First-principles data

Within r2SCAN+rVV10, CsI3 (R-3m, #166) is found to have an energy of formation of -0.93 eV per atom. As measured, CsI3 (orthorhombic, Pnma) has a formation enthalpy of -361 kJ/mol, or -0.935 eV/atom.